First-principles data

compound & case & theory & remark & bulk-to-segregation-site energy difference for the solute, substitutional in bulk TaN as reference (negative = exothermic segregation) [eV] \\
\hline
O replacing N at the (11$\bar{2}$1) twin boundary in TaN with the WC structure & replacing the least crowded nitrogen atom, one solute atom for every 0.66 nm² & r²SCAN & not checked against measurements & -0.25 \\